DFT results

c-elemental silicon, (C_i + C_Si) complex, charge 0, D2d symmetry, local vibrational mode: the highest of 3, mainly a stretch of C-C by DFT (r2SCAN) (remark: the ground state's spin is unsure) => isotope shift of the harmonic wavenumber (¹³C in place of ¹²C at both of the defect's C) -45.1 cm-1
4H-carborundum in P6_3mc, (H_i + P_Si) complex, 4H polytype, charge 0, Cs symmetry, local vibrational mode: the 2nd highest of 5 by DFT (r2SCAN) => isotope shift of the harmonic wavenumber (D in place of the defect's H) -399.6 cm-1, harmonic H/D wavenumber ratio (D in place of the defect's H) 1.364
quartz (silicon(IV) oxide) in P3_221, (Sn_Si + C_Si) complex, charge 0, C1 symmetry, local vibrational mode: the 4th highest of 5, in a phonon gap by DFT (r2SCAN) (remark: its lab check passed, but had no case like this; the structure may be metastable in r2SCAN) => isotope shift of the harmonic wavenumber (¹³C in place of ¹²C at the defect's C) -7.7 cm-1
monoclinic HfO2 in P21/c, Si on Hf's site next to interstitial F, charge -1, C1 symmetry, local vibrational mode: the 4th highest of 4 by DFT (r2SCAN) (remark: its lab check passed, but had no case like this) => isotope shift of the harmonic wavenumber (³⁰Si in place of ²⁸Si at the defect's Si) -4.6 cm-1, isotope shift of the harmonic wavenumber (¹⁸O in place of ¹⁶O at an O 1.63 Å from the defect's Si) -32.7 cm-1